Computed values

interstitial O at the coincidence heterointerface joining Al-terminated θ-phase CuAl2(001) to Ta-terminated WC-structured TaN(0001) (1 solute per 1.08 nm², 3:15 surface unit cell match, twist angle 15°, TaN strain 0.1% and -3.7%) was studied in r²SCAN (remark: not checked against measurements; an idealized interface, with no sites tried inside the TaN; the host has moments that may be an artifact; the conductor would break within itself first; the fracture surfaces are metastable), where its interstitial-solute segregation energy to the TaN fracture surface from bulk CuAl2 (negative for favorable segregation) equals -1.60 eV.